Simulation summary

Within DFT-r2SCAN, Co8MnS8 [#225] is found to have a Mn local moment of 3.72 μB.
Within DFT-r2SCAN, TiPtAl [#190] is found to have an interband ε2 at 0.5 eV of 27, an interband ε2 at 0.75 eV of 40, an interband ε2 at 1 eV of 40, an interband ε2 at 1.25 eV of 38, an interband ε2 at 1.5 eV of 37 and an interband ε2 at 2 eV of 27.
Within DFT-r2SCAN, Y5CoAg2 [#55] is found to have an EFG tensor eigenvalue Vzz for Co of 3.34 ×10²¹ V/m², an EFG asymmetry parameter η at the Co site of 0.78, a magnitude of e²qQ/h at the Co site of 33.9 MHz, a highest ν_NQR(Co) of 6.80 MHz, an EFG tensor eigenvalue Vzz for Ag of -13.1 ×10²¹ V/m² and an EFG asymmetry parameter η at the Ag site of 0.28.
Ba3SiBr2 [#71] was studied in r²SCAN+rVV10, where its interband ε2 at 0.5 eV equals 7.1, its interband ε2 at 0.75 eV equals 6.3, its interband ε2 at 1 eV equals 6.2, its interband ε2 at 1.25 eV equals 5.9, its interband ε2 at 1.5 eV equals 6.4 and its interband ε2 at 2 eV equals 4.5.